Calculations on the Lu-Pt compound Lu<sub>5</sub>Pt<sub>3</sub> [P6<sub>3</sub>/mcm] with r2SCAN yield an electric field gradient (EFG) V<sub>zz</sub> at platinum nuclei of -7.40 ×10²¹ V/m² and an EFG asymmetry parameter η at the Pt site of 0.63.
With r2SCAN, we obtain for the lanthanum niobium platinum germanide La<sub>2</sub>NbPt<sub>3</sub>Ge<sub>4</sub> [P-4m2] an electric field gradient (EFG) V<sub>zz</sub> at niobium nuclei of 0.52 ×10²¹ V/m².
With r2SCAN, we obtain for the Sr-Ir-Pd-Ga compound SrIr<sub>2</sub>PdGa<sub>4</sub> [R-3m] an electric field gradient (EFG) V<sub>zz</sub> at iridium nuclei of 1.76 ×10²¹ V/m² and an EFG asymmetry parameter η at the Ir site of 0.00.
With r2SCAN, we obtain for the Pt-Al compound PtAl<sub>3</sub> [P2<sub>1</sub>/m] an electric field gradient (EFG) V<sub>zz</sub> at platinum nuclei of -12.9 ×10²¹ V/m² and an EFG asymmetry parameter η at the Pt site of 0.58.
Calculations on the Ba-Au-Zn compound BaAu<sub>2</sub>Zn<sub>9</sub> [I4<sub>1</sub>/amd] with r2SCAN yield an electric field gradient (EFG) V<sub>zz</sub> at gold nuclei of 15.4 ×10²¹ V/m², an EFG asymmetry parameter η at the Au site of 0.34, an abs(C<sub>Q</sub>) for Au of 203 MHz and a highest pure quadrupole resonance frequency of gold of 104 MHz.
Calculations on the Y-Rh-Pt compound Y<sub>3</sub>Rh<sub>7</sub>Pt<sub>2</sub> [R-3m] with r2SCAN yield an electric field gradient (EFG) V<sub>zz</sub> at platinum nuclei of -8.60 ×10²¹ V/m² and an EFG asymmetry parameter η at the Pt site of 0.00.
With r2SCAN, we obtain for Ba5Mg2In [Pbam] an electric field gradient (EFG) V<sub>zz</sub> at magnesium nuclei of 0.50 ×10²¹ V/m², an EFG asymmetry parameter η at the Mg site of 0.19, an abs(C<sub>Q</sub>) for Mg of 2.40 MHz, a highest pure quadrupole resonance frequency of magnesium of 0.716 MHz, an electric field gradient (EFG) V<sub>zz</sub> at indium nuclei of 5.66 ×10²¹ V/m² and an EFG asymmetry parameter η at the In site of 0.02.
With r2SCAN, we obtain for TaNb4Au [P2/m] an electric field gradient (EFG) V<sub>zz</sub> at gold nuclei of 3.11 ×10²¹ V/m² and an EFG asymmetry parameter η at the Au site of 0.59.
Calculations on the Mg-Pt-Ag compound Mg<sub>6</sub>PtAg<sub>2</sub> [P-3m1] with r2SCAN yield an electric field gradient (EFG) V<sub>zz</sub> at platinum nuclei of 1.94 ×10²¹ V/m² and an EFG asymmetry parameter η at the Pt site of 0.00.
Calculations on Mg3PdAu2Ga3 [P-62m] with r2SCAN yield an electric field gradient (EFG) V<sub>zz</sub> at gold nuclei of 25.4 ×10²¹ V/m², an EFG asymmetry parameter η at the Au site of 0.00, an abs(C<sub>Q</sub>) for Au of 336 MHz and a highest pure quadrupole resonance frequency of gold of 168 MHz.
With r2SCAN, we obtain for the Pt-V-Al compound Pt<sub>2</sub>VAl [P4/mmm] an electric field gradient (EFG) V<sub>zz</sub> at platinum nuclei of 5.91 ×10²¹ V/m² and an EFG asymmetry parameter η at the Pt site of 0.00.
Calculations on the potassium gold niobium selenide K<sub>2</sub>AuNbSe<sub>4</sub> [Fddd] with r²SCAN+rVV10 yield an electric field gradient (EFG) V<sub>zz</sub> at gold nuclei of -13.3 ×10²¹ V/m² and an EFG asymmetry parameter η at the Au site of 0.12.
Calculations on MgPtAu [Cmcm] with r2SCAN yield an electric field gradient (EFG) V<sub>zz</sub> at gold nuclei of 12.2 ×10²¹ V/m², an EFG asymmetry parameter η at the Au site of 0.92, an abs(C<sub>Q</sub>) for Au of 161 MHz and a highest pure quadrupole resonance frequency of gold of 91.4 MHz.
With r2SCAN, we obtain for the Hf-Nb-Ir compound HfNbIr<sub>2</sub> [P4/mmm] an electric field gradient (EFG) V<sub>zz</sub> at iridium nuclei of 1.88 ×10²¹ V/m², an EFG asymmetry parameter η at the Ir site of 0.00, an abs(C<sub>Q</sub>) for Ir of 37.2 MHz and a highest pure quadrupole resonance frequency of iridium of 18.6 MHz.
With r2SCAN, we obtain for the Pd-Au compound Pd<sub>2</sub>Au [Immm] an electric field gradient (EFG) V<sub>zz</sub> at gold nuclei of -1.13 ×10²¹ V/m² and an EFG asymmetry parameter η at the Au site of 0.79.
Calculations on Ag<sub>2</sub>HgGeF<sub>8</sub> [P2/m] with r2SCAN yield an electric field gradient (EFG) V<sub>zz</sub> at mercury nuclei of -42.8 ×10²¹ V/m², an EFG asymmetry parameter η at the Hg site of 0.67, an abs(C<sub>Q</sub>) for Hg of 400 MHz and a highest pure quadrupole resonance frequency of mercury of 215 MHz.
With r²SCAN+rVV10, we obtain for the sodium silver gold chloride NaAg<sub>2</sub>AuCl<sub>8</sub> [P2/m] an electric field gradient (EFG) V<sub>zz</sub> at silver nuclei of -4.24 ×10²¹ V/m² and an EFG asymmetry parameter η at the Ag site of 0.76.
Calculations on UIrSi [Pnma] with r2SCAN yield an electric field gradient (EFG) V<sub>zz</sub> at iridium nuclei of 22.4 ×10²¹ V/m², an EFG asymmetry parameter η at the Ir site of 0.32, an abs(C<sub>Q</sub>) for Ir of 441 MHz and a highest pure quadrupole resonance frequency of iridium of 224 MHz.
Calculations on the Au-Nb-Ga compound Au<sub>2</sub>NbGa [P4/mmm] with r2SCAN yield an electric field gradient (EFG) V<sub>zz</sub> at gold nuclei of -3.04 ×10²¹ V/m², an EFG asymmetry parameter η at the Au site of 0.00, an abs(C<sub>Q</sub>) for Au of 40.2 MHz and a highest pure quadrupole resonance frequency of gold of 20.1 MHz.
Calculations on RuAu2Zn5 [I4/mmm] with r2SCAN yield an electric field gradient (EFG) V<sub>zz</sub> at gold nuclei of 7.16 ×10²¹ V/m² and an EFG asymmetry parameter η at the Au site of 0.00.
Calculations on KTlHgSe2 [Pccm] with r²SCAN+rVV10 yield an electric field gradient (EFG) V<sub>zz</sub> at mercury nuclei of -74.0 ×10²¹ V/m², an EFG asymmetry parameter η at the Hg site of 0.04, an abs(C<sub>Q</sub>) for Hg of 692 MHz and a highest pure quadrupole resonance frequency of mercury of 346 MHz.
With r2SCAN, we obtain for the La-Pt-Ga-Al compound LaPt<sub>2</sub>GaAl [I-4m2] an electric field gradient (EFG) V<sub>zz</sub> at platinum nuclei of -9.22 ×10²¹ V/m² and an EFG asymmetry parameter η at the Pt site of 0.19.
With r2SCAN, we obtain for LaY<sub>2</sub>Au<sub>2</sub>Zn<sub>2</sub>Si<sub>4</sub> [Immm] an electric field gradient (EFG) V<sub>zz</sub> at gold nuclei of -11.3 ×10²¹ V/m², an EFG asymmetry parameter η at the Au site of 0.43, an abs(C<sub>Q</sub>) for Au of 150 MHz and a highest pure quadrupole resonance frequency of gold of 77.1 MHz.
With r2SCAN, we obtain for the Ti-Pt compound TiPt [Cmcm] an electric field gradient (EFG) V<sub>zz</sub> at platinum nuclei of 22.7 ×10²¹ V/m² and an EFG asymmetry parameter η at the Pt site of 0.25.
Calculations on Ba3Au2In9 [Immm] with r2SCAN yield an electric field gradient (EFG) V<sub>zz</sub> at gold nuclei of -7.42 ×10²¹ V/m², an EFG asymmetry parameter η at the Au site of 0.68, an abs(C<sub>Q</sub>) for Au of 98.1 MHz and a highest pure quadrupole resonance frequency of gold of 52.7 MHz.
Calculations on the Hf-Fe-Pt compound Hf<sub>6</sub>FePt<sub>2</sub> [Amm2] with r2SCAN yield an electric field gradient (EFG) V<sub>zz</sub> at platinum nuclei of 30.0 ×10²¹ V/m² and an EFG asymmetry parameter η at the Pt site of 0.79.
Calculations on the Ni-Rh-Ir compound NiRh<sub>6</sub>Ir [C2/m] with r2SCAN yield an electric field gradient (EFG) V<sub>zz</sub> at iridium nuclei of -1.91 ×10²¹ V/m² and an EFG asymmetry parameter η at the Ir site of 0.93.
With r2SCAN, we obtain for the Hf-Pt-Zn-In compound HfPt<sub>4</sub>Zn<sub>2</sub>In [P4/mmm] an electric field gradient (EFG) V<sub>zz</sub> at hafnium nuclei of 2.00 ×10²¹ V/m², an abs(C<sub>Q</sub>) for Hf of 163 MHz, a highest pure quadrupole resonance frequency of hafnium of 34.9 MHz, an electric field gradient (EFG) V<sub>zz</sub> at platinum nuclei of -15.1 ×10²¹ V/m² and an EFG asymmetry parameter η at the Pt site of 0.61.
Calculations on Zr2Au [C2/m] with r2SCAN yield an electric field gradient (EFG) V<sub>zz</sub> at gold nuclei of -19.8 ×10²¹ V/m², an EFG asymmetry parameter η at the Au site of 0.70, an abs(C<sub>Q</sub>) for Au of 262 MHz and a highest pure quadrupole resonance frequency of gold of 141 MHz.
With r2SCAN, we obtain for CePtAl [Pnma] an electric field gradient (EFG) V<sub>zz</sub> at platinum nuclei of 35.9 ×10²¹ V/m², an EFG asymmetry parameter η at the Pt site of 0.07 and an EFG asymmetry parameter η at the Al site of 0.12.
Calculations on the zinc gold fluoride ZnAuF<sub>6</sub> [R-3] with r2SCAN yield an electric field gradient (EFG) V<sub>zz</sub> at gold nuclei of -22.9 ×10²¹ V/m² and an EFG asymmetry parameter η at the Au site of 0.04.
With r²SCAN+rVV10, we obtain for the gold antimonide AuSb<sub>5</sub> [C2/m] an electric field gradient (EFG) V<sub>zz</sub> at gold nuclei of -16.0 ×10²¹ V/m², an EFG asymmetry parameter η at the Au site of 0.04, an abs(C<sub>Q</sub>) for Au of 212 MHz and a highest pure quadrupole resonance frequency of gold of 106 MHz.